DFT results

r2SCAN+rVV10, averaged at 300 K gives KSbS2 in C2/c a mean hole mass of 0.85 mₑ.
r2SCAN+rVV10, averaged at 300 K gives cubic RbPbI3 a mean hole mass of 0.15 mₑ.
r2SCAN+rVV10, averaged at 300 K predicts that orthorhombic RbPbBr3 in Cmcm, orthorhombic has a mean hole mass of 0.73 mₑ.
r2SCAN, averaged at 300 K gives scheelite-type ZrGeO4 a mean hole mass of 3.27 mₑ.
r2SCAN, averaged at 300 K gives rhombohedral CsTlO2 in R-3m, rhombohedral a mean hole mass of 2.10 mₑ.
r2SCAN+D4, averaged at 300 K gives beta-HfNBr a mean hole mass of 1.18 mₑ.